First-principles data

Crystal & Symmetry & System & Functional & Result \\
\hline
cobalt germanide Co$_8$Ge & I4/mmm & - & PBEsol & magnetic moment per atom 1.24 Bohr magnetons per atom \\
iron tungsten oxide Fe$_4$W$_2$O$_9$ & C2/c & - & r2SCAN+U & E$_{form}$ -1.72 eV/atom \\
NdCoGe & P4/nmm & - & r²SCAN & B$_0$ 76 GPa \\
KBaHgSb & P4/nmm & - & HSE06 & calculated minimum direct band gap 1.46 eV; calculated E$_g$ (with SOC) 1.12 eV \\
RuV2O6 & Pnnm & - & r2SCAN+U & largest local moment 1.01 Bohr magnetons; net magnetization 0.00 T; min(E$_{non}$-FM) − E$_{FM}$ -10 meV per magnetic atom \\
cobalt manganese silicide Co$_2$MnSi & Cmcm & (221) surface plane & r²SCAN & electron work function 4.69 eV \\
MnFe$_6$In$_3$GaTiO$_{18}$ & Pnn2 & - & r2SCAN+U & largest local moment 4.22 Bohr magnetons; net magnetization 0.17 T; min(E$_{non}$-FM) − E$_{FM}$ -200 meV per magnetic atom \\
lithium aluminum titanium selenide LiAlTiSe$_4$ & I-4 & (112) surface plane & r²SCAN & surface energy per unit area 0.46 J/m² \\
TiCrPt$_4$ intermetallic & Pmmm & - & PBEsol & magnetic moment per atom 0.00 Bohr magnetons per atom \\
Co$_2$PdSn$_2$ intermetallic & I4/mmm & double counting: fixed, bands: r2scan, kelvin: 600 & r2SCAN+DMFT at 600 K with a fixed double counting, paramagnetic & charge gap of the paramagnetic DMFT solution 0.0 eV; maximum single-axis long-lived local moment of the paramagnetic phase from DMFT 0.78 Bohr magnetons; largest DMFT instantaneous on-site magnetic moment (z component) 1.54 Bohr magnetons \\
Sc$_2$GeSe$_5$ & Pmm2 & - & r2SCAN+rVV10 & E$_{form}$ -1.31 eV/atom \\
lithium manganese selenide LiMnSe$_2$ & Pbcn & - & r²SCAN & average volume per atom 18.4 Å³/atom \\
manganese iron oxide Mn$_2$FeO$_3$ & Ibam & - & HSE06 & largest local moment 4.03 Bohr magnetons; net magnetization 0.00 T; min(E$_{non}$-FM) − E$_{FM}$ -118 meV per magnetic atom \\
SrW5Si3 & Pmma & - & r²SCAN & E$_{form}$ -0.17 eV/atom \\
MgCuZn$_3$ intermetallic & Fm-3m & - & r²SCAN & mass density 6.42 g/cm3; formation energy with respect to competing phases 45 meV/atom; crystal binding energy relative to isolated atoms 2.12 eV/atom; density of states at the Fermi energy 0.25 per eV per atom \\
scandium aluminum nitride ScAl$_{35}$N$_{36}$ & P3m1 & - & r²SCAN & mass density 3.28 g/cm3; formation energy with respect to competing phases 18 meV/atom; crystal binding energy relative to isolated atoms 5.82 eV/atom \\
Cu2Au6Al & P42/mnm & - & r²SCAN & mass density 15.58 g/cm3; formation energy with respect to competing phases -6 meV/atom; crystal binding energy relative to isolated atoms 3.67 eV/atom; density of states at the Fermi energy 0.29 per eV per atom \\
KCrVOS$_2$ & Imma & - & r²SCAN & mass density 3.42 g/cm3; formation energy with respect to competing phases 6 meV/atom; crystal binding energy relative to isolated atoms 4.57 eV/atom \\
MoGe$_3$P$_5$ & P2$_1$/m & no spin & r2SCAN+rVV10 & average volume per atom 19.9 Å³/atom \\
Al$_2$GeO$_5$ & Pnnm & - & r2SCAN+rVV10 & mass density 3.82 g/cm3; formation energy with respect to competing phases 38 meV/atom; crystal binding energy relative to isolated atoms 6.01 eV/atom \\
K$_8$MnGa$_4$Al$_3$O$_{16}$(OH)$_4$ & P1 & - & r²SCAN & mass density 2.93 g/cm3; formation energy with respect to competing phases 33 meV/atom; crystal binding energy relative to isolated atoms 4.48 eV/atom \\
scandium molybdenum oxide ScMoO$_3$ & R3c & (01-12) surface plane & r2SCAN+U & surface energy per unit area 1.46 J/m² \\
YGe$_3$N$_5$ & P2$_1$2$_1$2$_1$ & - & r²SCAN & average volume per atom 12.9 Å³/atom \\
copper tin oxide Cu$_2$SnO$_5$ & C2/c & - & r2SCAN+rVV10 & largest local moment 0.89 Bohr magnetons; net magnetization 0.00 T \\
Hf$_5$Fe$_2$Cu intermetallic & Cm & - & r²SCAN & E$_{form}$ -0.09 eV/atom \\
hafnium iridium indium boride HfIr$_{12}$In$_3$B$_2$ & P-4m2 & - & the RPA on the bulk modulus (on r2SCAN's orbitals) & B$_0$ (RPA) 270 GPa \\
FeIr$_3$ intermetallic & I4/mmm & - & r²SCAN & net magnetization 0.75 T; magnitude of the spin polarisation of the Fermi-level density of states 1 %; min(E$_{non}$-FM) − E$_{FM}$ 5 meV per magnetic atom \\
AgZnBSe$_3$ & P2$_1$ & - & r2SCAN+rVV10 & magnetic moment per atom 0.00 Bohr magnetons per atom \\
SrCaMoTe4 & P2/m & - & r²SCAN & E$_{form}$ -1.21 eV/atom \\
hexagonal YPO$_4$ & P6$_2$22 & - & r²SCAN & shear modulus 62 GPa; Young's modulus E 157 GPa \\
TaCuSi & Pnma & (210) surface & r²SCAN & surface energy per unit area 2.02 J/m² \\
AlSiO$_2$N & Cc & - & r²SCAN & E$_{form}$ -2.35 eV/atom \\